Computed values

Formula & Symmetry & Functional & Result \\
\hline
cesium bismuth molybdate & No. 164 & r2SCAN & clamped-ion dielectric permittivity ε(∞) 3.24; frequency of the lowest-lying optic mode at the zone centre -12 cm^-1; highest zone-centre phonon wavenumber with the longitudinal-optical (LO) correction 967 cm^-1 \\
Ba2SeCl2 & I4/mmm & r2SCAN & clamped-ion dielectric permittivity ε(∞) 4.48 \\
samarium vanadate & No. 88 & r2SCAN & clamped-ion dielectric permittivity ε(∞) 4.56; frequency of the lowest-lying optic mode at the zone centre 116 cm^-1; highest zone-centre phonon wavenumber with the longitudinal-optical (LO) correction 920 cm^-1; mean polar phonon frequency 192 cm^-1 \\
Ca$_{8}$Si$_{19}$O$_{40}$F$_{12}$ & No. 1 & r2SCAN & clamped-ion dielectric permittivity ε(∞) 2.27; frequency of the lowest-lying optic mode at the zone centre 23 cm^-1; highest zone-centre phonon wavenumber with the longitudinal-optical (LO) correction 1246 cm^-1 \\